Simulation summary

We ran ωB97X-D3(BJ) on gaseous GaH2(OH2)⁺ (singlet, cation of: aquadihydridogallium) and found that its Hirshfeld charge on the Ga atom is 0.72 e, its Hirshfeld charge on each lone H on the central Ga is -0.04 e and its Hirshfeld charge on the aqua ligand is 0.36 e.

When the gas-phase dissociation WO2Me2 → WO2Me + CH3 is calculated with ωB97M-V//ωB97X-D3(BJ) (remark: not checked against measurements), the bond dissociation energy at 0 K is 3.55 eV.

We ran CCSD(T)//ωB97X-D3(BJ) on the gas-phase EI fragmentation Mn(O2CH) + e⁻ → [O2CH]⁺ (rearrangement ion) + Mn + 2e⁻ (remark: not checked against measurements) and found that its thermochemical threshold energy at 0 K is 11.37 eV.

When an O vacancy holding one H in amorphous InGaZnO4 of low density (5.53 g/cm³) is calculated with HSE (remark: a learned potential made the glass; not checked against measurements; leaves out levels buried in the valence band; some of its traps are shallow in r2SCAN, and may ionise in a larger cell), the standard deviation over sites of the filled Kohn-Sham defect level (charge -1) is 0.40 eV.

We ran r²SCAN on a substitutional nitrogen impurity (N_O) in amorphous In-Ga-Zn-O of composition In:Ga:Zn = 2:3:1 (O site, first coordination shell in the undefected structure: 2 Ga (1.84, 1.85 Å) + 1 In (2.16 Å)) (remark: a learned potential made the glass; not checked against measurements, and a related check on crystals missed; a single hole may be bound too weakly; one site in one model) and found that its transition level below conduction band (0/-1) is 0.68 eV and its transition level above valence band (0/-1) is 0.93 eV.

We ran r²SCAN+rVV10 on a free-standing (100) film of 6 cation layers cut from body-centred tetragonal (P42/mnm) GaN (indices based on a 5.5 × 5.5 × 3.2 Å unit cell, bare surfaces) (remark: not checked against measurements) and found that its surface stress along the cell's 3.19 Å edge (positive if tensile) is -1.33 N/m, its surface stress perpendicular to the cell's 3.19 Å edge (positive if tensile) is -1.41 N/m and its magnitude of the shear surface stress along the cell's 3.19 Å edge is 0.00 N/m.

We ran ωB97M-V with measured sublimation enthalpies on solid molybdenum formation via MoOCl4(g) + 1/2 CH3CH(CH3)OH(g) → Mo(s) + 3/2 CO(g) + 4 HCl(g) (remark: this method missed its lab check) and found that its reaction enthalpy at 298 K is 1.04 eV.

When one He atom in H-containing amorphous SiOCN (11 at.% H, simulated as Si40O40N18C10H14) (site: bottleneck of one cell, ring atoms: 9 Si, 6 N, 3 O, center to nearest atom of undisturbed glass: 1.66 Å, closest contact: He–H 1.85 Å) is calculated with rev-vdW-DF2 on r²SCAN+rVV10 geometries (remark: not checked against measurements; the glass is a bond-switching model), the barrier to permeation (highest point of the easiest path through the glass, relative to the free gas) is 0.26 eV and the barrier to diffusion (highest point of the easiest path through the glass, relative to the lowest site) is 0.32 eV.